Computed values

crystal; symmetry; functional; magnetic moment [Bohr magnetons per atom]
LaMg2InGe; I4mm; r²SCAN; 0.08
ordered Hf0.5Ti0.5I3; C2/m; r2SCAN+U+rVV10; 0.00